Computed values

α-cristobalite SiO2(101) with 4.9 single silanols per nm², band of the O-H stretch of hydrogen-bonded OH bonded to Si (2 modes per cell) at the reacting site before the step Hf-O-H* + InMe3 → Hf-O-InMe2* + CH4 (earlier: HfCl4 binds at O-H and loses Cl as HCl, then H2O replaces the grafted group's Cl with OH, releasing HCl (three times)), 1.6 nm² cell; r2SCAN+rVV10 (remark: such values missed their lab check in r2SCAN+rVV10); harmonic vibrational frequency of the band's lowest mode: 3331 cm⁻¹; harmonic vibrational frequency of the band's highest mode: 3359 cm⁻¹; band position in the harmonic approximation with the electric vector perpendicular to the surface: 3355 cm⁻¹; harmonic vibrational frequency (E ∥ surface): 3336 cm⁻¹